HSE06 ΔSCF on r2SCAN+rVV10 geometries predicts that a surface O atom (bonded to 2 Hf, and to Co of the adsorbate; level with the adsorbate-free surface's top heavy atom) beside the adsorbed product of the step CCTBA → CO* + C11H10Co2O5* (CCTBA dissociates at its Co-C bond) on bare m-HfO2(-111) surface (surface coverage 0.76 nm⁻²) (remark: its lab check passed, but had no case like this; the product may have lower forms) has an O 1s core ionization energy (relative to the vacuum level of the surface with no adsorbate, calibrated using one experimental peak) of 534.72 eV and an O 1s binding energy shift relative to the substrate peak of -0.77 eV.
HSE06 ΔSCF on r2SCAN+rVV10 geometries predicts that a surface O atom (bonded to 3 Zr, and to C of the adsorbate; 0.6 Å below the adsorbate-free surface's top heavy atom) beside intact adsorbed hexafluorobutadiene on hydroxylated monoclinic ZrO2(-111), with 4.5 bridging OH per nm² (coverage 0.75 per nm²) (remark: its lab check passed, but had no case like this) has an O 1s core ionization energy (relative to the vacuum level of the surface with no adsorbate, calibrated using one experimental peak) of 536.84 eV and an O 1s binding energy shift relative to the substrate peak of 2.21 eV.
r2SCAN ΔSCF on r2SCAN+rVV10 geometries predicts that a surface O atom (bonded to Ti; accepting an H bond from N, accepting an H bond from O; 0.2 Å below the adsorbate-free surface's top heavy atom) beside the adsorbed product of the step (O)2Ti(NMe2)2* + H2O → (O)2Ti(NMe2)(OH)* + HNMe2 (earlier: Ti(NMe2)4 binds at O-H and loses NMe2 as HNMe2, then the grafted group loses NMe2 as HNMe2 to another O-H) on (001)-oriented anatase TiO2 after surface hydroxylation (4.7 × 10¹⁴ terminal OH groups/cm²) (surface coverage 0.78 nm⁻²) (remark: its lab check passed, but had no case like this; the real surface's full reconstruction is left out; one NMe2 had taken a further hydrogen beforehand, which the equation doesn't show; the product may have lower forms) has an O 1s core ionization energy (relative to the vacuum level of the surface with no adsorbate, calibrated using one experimental peak) of 535.08 eV, an O 1s binding energy shift relative to the substrate peak of -0.57 eV, a ΔBE_initial(O 1s) vs. substrate peak of -0.89 eV and an O 1s core-level shift from the substrate line (final-state part only) of 0.32 eV.
HSE06 ΔSCF on r2SCAN+rVV10 geometries predicts that an O atom (in C4H12NO3Si; bonded to 2 O; accepting an H bond from O) of the adsorbed product of the step O-SiH2(NEt2)* + O3 → O-SiH2(NEtCHMe-OOOH)* (earlier: SiH2(NEt2)2 binds at O-H and loses NEt2 as HNEt2) on α-cristobalite SiO2(101) with 4.9 single silanols per nm² (coverage 0.61 per nm²) (remark: its lab check passed, but had no case like this; the product may have lower forms; less sure, as electrons probably drifted into a level that the hole pulls down) has an O 1s core ionization energy (relative to the vacuum level of the surface with no adsorbate, calibrated using one experimental peak) of 540.84 eV and an O 1s binding energy shift relative to the substrate peak of 2.89 eV.
r2SCAN ΔSCF on r2SCAN+rVV10 geometries gives a surface O atom (bonded to H and 2 Zn; accepting an H bond from O; 0.2 Å above the adsorbate-free surface's top heavy atom) beside the adsorbed product of the step O-H* + InEt3 → O-InEt2* + C2H6 on hydroxylated wurtzite ZnO(0001) (5.6 bridging OH/nm²) (surface coverage 0.92 nm⁻²) (remark: its lab check passed, but had no case like this; the slab has an unscreened polarization field; the slab's own field lowers the top's lines by roughly 0.2 eV against the substrate's; the product may have lower forms) an O 1s core ionization energy (relative to the vacuum level of the surface with no adsorbate, calibrated using one experimental peak) of 534.46 eV, an O 1s binding energy shift relative to the substrate peak of 1.18 eV and a ΔBE_initial(O 1s) vs. substrate peak of 0.18 eV.
PBEsol ΔSCF on r2SCAN+rVV10 geometries gives an O atom (bonded to H and P; accepting an H bond from O, donating an H bond to O) of intact adsorbed BuPO3H2 on a-Al2O3 functionalized with OH at 7.2 groups/nm² (surface coverage 0.45 nm⁻²) (remark: its lab check passed, but had no case like this; one small patch, and a learned potential made the glass; the surface is metastable, as it has a lower form) an O 1s core ionization energy (relative to the vacuum level of the surface with no adsorbate, calibrated using one experimental peak) of 538.34 eV and an O 1s binding energy shift relative to the substrate peak of 2.30 eV.
r2SCAN ΔSCF on r2SCAN+rVV10 geometries predicts that an O atom (bonded to Mo, and to In of the surface) of intact adsorbed MoO2Cl2 on bixbyite In2O3 exposing an adsorbate-free (111) plane (surface coverage 0.56 nm⁻²) (remark: its lab check passed, but had no case like this; at best metastable, as a reacted form is lower; less sure, as electrons probably drifted into a level that the hole pulls down) has an O 1s core ionization energy (relative to the vacuum level of the surface with no adsorbate, calibrated using one experimental peak) of 536.44 eV, an O 1s binding energy shift relative to the substrate peak of 1.50 eV and an O 1s core-level shift from the substrate line (final-state part only) of 0.09 eV.
r2SCAN ΔSCF on r2SCAN+rVV10 geometries gives a surface O atom (bonded to 2 La, and to Zr of the adsorbate; 0.3 Å below the adsorbate-free surface's top heavy atom) beside the adsorbed product of the step O-H* + Zr(NMe2)4 → O-Zr(NMe2)3* + HNMe2 on hydroxylated hexagonal La2O3(0001), with 10.0 OH per nm² (coverage 0.83 per nm²) (remark: its lab check passed, but had no case like this; one of several forms of this termination; the surface is metastable, as it has a lower form; the product may have lower forms; a little less sure, as it converged slowly) an O 1s core ionization energy (relative to the vacuum level of the surface with no adsorbate, calibrated using one experimental peak) of 532.33 eV.